Simulation summary

1. gaseous InMe(O2CH)⁻, singlet, anion of: (formato)(methyl)indium: ωB97X-D3(BJ) In Hirshfeld charge 0.01 e, Hirshfeld charge of the methyl ligand -0.39 e, Hirshfeld charge on the formato ligand -0.62 e
2. 3C-SiC (space group F-43m), interstitial Ta: DFT-r2SCAN Q_Bader(Ta), q = +5 1.84 e, Q_Bader(Ta), q = +4 1.73 e, Q_Bader(Ta), q = +3 1.25 e, Q_Bader(Ta), q = +2 1.43 e, Q_Bader(Ta), q = 0 1.07 e
3. reaction Pt(CH3)(Cp)* → Pt(CH3)* + (Cp)* on Si-terminated PtSi(011) (axes b < a < c): harmonic transition-state theory on optB88-vdW//rev-vdW-DF2 (remark: the same calculation in rev-vdW-DF2 missed its lab check on barriers; the surface itself rearranges) log10 of the forward rate constant in s⁻¹ at 200 °C 9.9, log10 of the forward rate constant in s⁻¹ at 300 °C 10.7, log10 of the forward rate constant in s⁻¹ at 400 °C 11.2
4. β-Si₃N₄(0001) with NH₂ and NH coverages of 6.0 and 6.0 nm⁻², band of the bend of NH bonded to two Si (the lower in wavenumber of 2 such; one mode per cell) at the reacting site before the step N-H* + SiMe2(NMe2)2 → N-SiMe(NMe2)2* + CH4, cell area 1.5 nm²: rev-vdW-DF2 (remark: such values missed their lab check in r2SCAN+rVV10; less sure, as it couples to atoms that were held) vibrational frequency in the harmonic approximation 781 cm⁻¹
5. hydroxylated m-HfO₂(1̄11) (2.3 terminal OH and 2.3 μ-OH per nm²), band of the skeletal bend at Hf bonded to F and six O (mixed with the W-O stretch of O bonded to three Hf and W; the highest in wavenumber of 4 such; one mode per cell) at the reacting site after the step O-H* + WF6 → O-WF5* + HF, cell area 1.3 nm²: rev-vdW-DF2 (remark: not checked against measurements; the product may have lower forms) IR intensity per cell with the field normal to the surface 130 km/mol
6. bcc Mo asymmetric Σ27 35.4° (1 4̄ 1)/(1̄1 4̄ 5) grain boundary with interstitial C, 67 sites prescreened with a machine-learned potential, this one at rank 50 from the most stable, 0.79 solute atoms per square nanometre: DFT-r2SCAN (remark: not checked against measurements) segregation energy, E_seg = E(segregated) − E(most stable site in bulk Mo) -0.32 eV
7. Re₂Al (space group I4/mmm, #139), anti-site disordering, long-range order parameter S = 0.74, with 1 fully ordered and 0 fully disordered: DFT-PBEsol (remark: a cell changed shape, which a film might not allow) volumetric mass density 15.5 g/cc, ΔV/V0 vs. the defect-free crystal with equal site count (uncertainty ≥ 0.5 percentage points) 0.9 %
8. isolated slab with 8 metal-atom layers built from bulk ferroelectric Pca21 Hf₀.₅Zr₀.₅O₂ in the (011) orientation, polarization along the c axis, alternating Hf/Zr layers, per 37 Å² surface cell: 4 adsorbed H₂O per side, 1 H⁺ moved from the positive to the negative side: PBEsol on r2SCAN+rVV10 geometries (remark: not checked against measurements; rough, as the bare film leaves this phase) energy change per cell on H₂O uptake, relative to the bare film (negative if favourable) -8.687 eV
9. clean Ru(0001), F atom (bonded to Mo, and to Ru of the surface; F-Mo 2.10 Å, F-surface Ru 2.19 Å; one of 2 alike) of intact adsorbed MoF6, surface concentration Γ = 0.99 nm⁻²: r2SCAN+rVV10 (remark: at best metastable, as a reacted form is lower) vertical offset Δz from the highest non-H atom of the pre-adsorption surface 2.1 Å
10. the reaction WOF* → WO* + F* on Si-terminated tetragonal WSi2(112): RPBE//rev-vdW-DF2 (remark: this method puts whole depositions too far uphill) reaction energy relative to isolated adsorbed species, without coadsorbate interactions -0.55 eV
11. the aqueous equilibrium [Zr(OH)2(H2O)6]²⁺ + Cl⁻ + H⁺ ⇌ [ZrCl(OH)(H2O)6]²⁺ + H2O: ωB97M-V/SMD//B3LYP-D4 with 12 explicit outer waters plus a DLPNO-CCSD(T) correction found without them (remark: not checked against measurements, and ωB97M-V/SMD's mean absolute error on binding constants is 1.8 log units) log10 equilibrium constant (25 °C) 0.6
12. amorphous indium gallium zinc oxide with an atomic ratio of In:Ga:Zn = 1:2:1, O atom (neighbours Ga at 1.93 Å (which has 4 O), Ga at 1.96 Å (3 O), Zn at 2.20 Å (5 O), In at 2.29 Å (6 O); 2.67 Å from the defect) at an O vacancy (charge +1; the missing O was bonded to 1 In, 1 Ga and 1 Zn; nearest metals Ga at 1.9 Å, Zn at 2.0 Å, In at 2.9 Å, Ga at 3.1 Å and Ga at 3.2 Å): DFT-r2SCAN (remark: a learned potential made the glass; this form is never the stable one in HSE06) l = 0 component of the spin population in the atom's PAW augmentation sphere 0.006 electrons, atomic p spin population (PAW sphere) 0.063 electrons
13. gas-phase dissociative ionization e⁻ + InMe2(NMe3) → InMe2 + NMe3⁺ + 2 e⁻: r2SCAN-D4//ωB97X-D3(BJ) (remark: not checked against measurements) thermochemical onset at 0 K 8.15 eV
14. Al₃Sc (space group Pm3̄m, #221), Pd_Al defect, element-rich limits at μi = μi(pure element) or where a vacancy formation energy reaches zero, other compounds neglected: optB86b-vdW on r2SCAN geometries (remark: not checked against measurements) Pd impurity formation energy in the Al-rich limit, referenced to bulk Pd -1.20 eV, Pd impurity formation energy in the Sc-rich limit, referenced to bulk Pd -1.84 eV
15. polar orthorhombic ZrO₂, Er_Zr defect: r2SCAN with HSE06 band edges + a polaron self-interaction correction (remark: a charge may not be stable; the host's gap may be too narrow; the carriers probably lie mostly on the host's atoms; this method missed its lab check; 4f levels left out) ε(+1/0) − Ev 0.72 eV, Ec − ε(+1/0) 4.78 eV, ε(0/-1) − Ev 0.74 eV, Ec − ε(0/-1) 4.75 eV
16. substitutional Ge_(1−x)Sb_x (Fd-3m, x = 3.12%, [Sb] = 1.4×10²¹ cm⁻³), neutral dopants arranged periodically, fixed undoped r2SCAN cell, without spin-orbit interaction, Ec evaluated at L: HSE06 on r2SCAN geometries (remark: this method missed its lab check; the sampled k-points may miss some valleys) Fermi energy measured from the top of the valence band 1.215 eV, shift of the absorption edge to higher energy 0.558 eV, optical effective mass of electrons m*_opt 0.202 m₀, unscreened free-carrier plasma energy 3.06 eV